DFT results

Cs2ZrBi2 (Ibam) by DFT-PBE → mass per unit volume 5.04 g/cc, decomposition energy (negative if stable) 1 meV per atom, cohesive energy per atom 2.92 eV/atom
KMgAlP2 (Cccm) by LAK → mass per unit volume 2.12 g/cc, decomposition energy (negative if stable) -13 meV per atom
Cu(OH)Cl (P21/c) by r2SCAN+rVV10 → mass per unit volume 3.85 g/cc, decomposition energy (negative if stable) -7 meV per atom, cohesive energy per atom 3.58 eV/atom [experiment: Cu(OH)Cl (hexagonal): density 3.78 g/cm³]
half-Heusler MgCuBi (F-43m) by r2SCAN+rVV10 → mass per unit volume 7.77 g/cc, decomposition energy (negative if stable) 27 meV per atom, cohesive energy per atom 2.98 eV/atom, density of states at the Fermi level 0.15 per eV per atom
hexagonal B1 Ba1 Fe1 O4 (P6_3) by r2SCAN+U → mass per unit volume 4.74 g/cc, decomposition energy (negative if stable) 58 meV per atom
LiCrSi2O6 pyroxene (C2/c) by DFT (r2SCAN) → mass per unit volume 3.44 g/cc, decomposition energy (negative if stable) -4 meV per atom, cohesive energy per atom 5.94 eV/atom
orthorhombic Ni1 O3 Sr1 (Pnma) by DFT (r2SCAN) → mass per unit volume 5.36 g/cc, decomposition energy (negative if stable) -76 meV per atom, cohesive energy per atom 4.95 eV/atom
VAs2 (C2/m) by DFT (r2SCAN) → mass per unit volume 6.94 g/cc, decomposition energy (negative if stable) 7 meV per atom, cohesive energy per atom 3.90 eV/atom, density of states at the Fermi level 0.13 per eV per atom
cubic Cr1 Sb1 Te1 (P2_13) by r2SCAN+rVV10 → mass per unit volume 6.85 g/cc, decomposition energy (negative if stable) 30 meV per atom, cohesive energy per atom 3.28 eV/atom
rhombohedral Ba1 S3 Ti1 (R-3m) by DFT (r2SCAN) → mass per unit volume 4.05 g/cc, decomposition energy (negative if stable) 19 meV per atom, cohesive energy per atom 5.04 eV/atom
monoclinic Hf1 S4 V2 (C2/m) by DFT (r2SCAN) → mass per unit volume 5.25 g/cc, decomposition energy (negative if stable) 59 meV per atom, cohesive energy per atom 5.40 eV/atom
rhombohedral Li3 Si1 (R-3m) by DFT-PBE → mass per unit volume 1.40 g/cc, decomposition energy (negative if stable) 62 meV per atom, cohesive energy per atom 2.55 eV/atom, density of states at the Fermi level 0.30 per eV per atom
hexagonal Ag1 As1 Ba1 (P-6m2) by DFT (r2SCAN) → mass per unit volume 6.33 g/cc, decomposition energy (negative if stable) 25 meV per atom, cohesive energy per atom 3.51 eV/atom
triclinic Ag1 F6 Ni1 (P-1) by r2SCAN+U → mass per unit volume 4.81 g/cc, decomposition energy (negative if stable) 33 meV per atom
PrPt5 (P6/mmm) by DFT-PBE → mass per unit volume 16.34 g/cc, decomposition energy (negative if stable) -61 meV per atom, density of states at the Fermi level 0.73 per eV per atom
ZnCoS2 (P3m1) by r2SCAN+rVV10 → mass per unit volume 4.19 g/cc, decomposition energy (negative if stable) 30 meV per atom, cohesive energy per atom 3.91 eV/atom